Simulation summary

| Crystal | Symmetry | System | Theory | Remark | Result | experiment |
|---|---|---|---|---|---|---|
| hexagonal VMo2N3 | P-6, hexagonal | - | PBEsol | - | mean density of states in a window of roughly ±0.2 eV centred on EF 0.827 states/eV per atom | - |
| NiAs-type PdSb | - | - | PBEsol | - | mean density of states in a window of roughly ±0.2 eV centred on EF 0.453 states/eV per atom; Fermi velocity averaged over the Fermi surface 8.140 10⁵ m/s; temperature of fusion (T_fus) 1045 K | melting point = 800 °C (thermal analysis) |
| Hf2TiN3 | P-3m1 | - | WC | - | mean density of states in a window of roughly ±0.2 eV centred on EF 0.352 states/eV per atom | - |
| hexagonal SnPd3 | P-6m2, hexagonal | - | revTPSS | doubtful | mean density of states in a window of roughly ±0.2 eV centred on EF 0.689 states/eV per atom | - |
| TaSe2 | - | ultrathin sheet, in-plane uniaxial ε = +2%, ⊥ shortest lattice translation, other dimensions kept constant | PBEsol | - | mean density of states in a window of roughly ±0.2 eV centred on EF 0.793 states/eV per atom; strain energy Es 4.011 meV atom⁻¹; uniaxial stress (tension positive) 1.969 N/m | - |
| monoclinic PtTiTe4 | P2/m, monoclinic | under an applied pressure of 6 GPa | PBE+D3(BJ) | - | mean density of states in a window of roughly ±0.2 eV centred on EF 0.578 states/eV per atom; degree of spin polarisation around EF 8.44 %; max. atomic spin moment ms 0.089 μ_B | - |
| rhombohedral Nb2Ge3C5 | R3m, rhombohedral | - | PBEsol | - | mean density of states in a window of roughly ±0.2 eV centred on EF 0.357 states/eV per atom | - |
| monoclinic Mo2TaCN2 | Cm, monoclinic | - | PBEsol | - | mean density of states in a window of roughly ±0.2 eV centred on EF 0.293 states/eV per atom | - |
| hexagonal GaSe | P6_3/mmc, hexagonal | ε_biax = +2% in the (11-20) plane | PBE | - | mean density of states in a window of roughly ±0.2 eV centred on EF 0.309 states/eV per atom; strain energy Es 6.114 meV atom⁻¹; mean biaxial stress (tension positive) 2.373 GPa | - |
| monoclinic MoWP2As2 | Cm, monoclinic | under uniaxial strain of +2% in the [001] direction, other dimensions fixed | TPSS | - | mean density of states in a window of roughly ±0.2 eV centred on EF 0.189 states/eV per atom | - |
| rhombohedral In2Cu3Ni3 | R3m, rhombohedral | under an applied pressure of 3 GPa | r2SCAN | - | mean density of states in a window of roughly ±0.2 eV centred on EF 0.507 states/eV per atom | - |
| tetragonal Hg2TeS | P4/mmm, tetragonal | under an applied pressure of 1 GPa | PBE | - | mean density of states in a window of roughly ±0.2 eV centred on EF 0.425 states/eV per atom; Fermi velocity averaged over the Fermi surface 6.935 10⁵ m/s | - |
| cubic FeLaO3 | Pm-3m, cubic | under an applied pressure of 3 GPa | WC | - | mean density of states in a window of roughly ±0.2 eV centred on EF 0.440 states/eV per atom; degree of spin polarisation around EF -58.23 %; max. atomic spin moment ms 2.575 μ_B | FeLaO3 (Pnma) at ambient pressure: ordered moment = 4.6 μB (for Fe) |
| trigonal Al2CaSi2 | P-3m1, trigonal | ε_biax = +3% in the (0001) plane | PBEsol | - | mean density of states in a window of roughly ±0.2 eV centred on EF 0.188 states/eV per atom; strain energy Es 17.90 meV atom⁻¹; mean biaxial stress (tension positive) 4.284 GPa | - |
| tetragonal PdCoNi2 | P4/mmm, tetragonal | - | PBE | - | mean density of states in a window of roughly ±0.2 eV centred on EF 1.176 states/eV per atom; Fermi velocity averaged over the Fermi surface 2.916 10⁵ m/s; degree of spin polarisation around EF -68.18 %; max. atomic spin moment ms 1.863 μ_B | - |
| Zn7Cu3 | C2 | on the lattice of Au7Cu3 | LDA (VWN) | - | mean density of states in a window of roughly ±0.2 eV centred on EF 0.321 states/eV per atom | - |
| tetragonal Ni3Co2Fe2 | I4mm, tetragonal | - | LDA | - | mean density of states in a window of roughly ±0.2 eV centred on EF 1.088 states/eV per atom; degree of spin polarisation around EF -53.64 %; max. atomic spin moment ms 2.521 μ_B | - |
| orthorhombic TiSi3C4 | Pmm2, orthorhombic | - | vdW-DF | - | mean density of states in a window of roughly ±0.2 eV centred on EF 0.162 states/eV per atom | - |
| orthorhombic NbP | Pnma, orthorhombic | - | PBE | - | mean density of states in a window of roughly ±0.2 eV centred on EF 0.378 states/eV per atom | - |
| NiCu7 | C2/m | +2.4% biaxial strain in the (001) plane | LDA | - | mean density of states in a window of roughly ±0.2 eV centred on EF 0.353 states/eV per atom; strain energy Es 13.68 meV atom⁻¹; mean biaxial stress (tension positive) 7.980 GPa | - |
| monoclinic Ti5CN4 | C2/m, monoclinic | [001], [010] shear strain component = +1.5% | PBEsol | - | mean density of states in a window of roughly ±0.2 eV centred on EF 0.349 states/eV per atom; strain energy Es 1.487 meV atom⁻¹; shear stress 3.383 GPa | - |
| β-tin-type InSb | I-4m2 | - | PBEsol | - | mean density of states in a window of roughly ±0.2 eV centred on EF 0.404 states/eV per atom; Fermi velocity averaged over the Fermi surface 12.11 10⁵ m/s | - |
| hexagonal Mo3WN4 | P-6m2, hexagonal | ε_[1-100] = +3%, uniaxial | LDA | - | mean density of states in a window of roughly ±0.2 eV centred on EF 0.373 states/eV per atom; uniaxial stress (tension positive) 15.96 GPa | - |
| monoclinic PtPd2Co | P2/m, monoclinic | at the lattice parameters of CoPd2Ni | r2SCAN | - | mean density of states in a window of roughly ±0.2 eV centred on EF 0.764 states/eV per atom; Fermi velocity averaged over the Fermi surface 4.056 10⁵ m/s; degree of spin polarisation around EF -43.05 %; max. atomic spin moment ms 2.135 μ_B | - |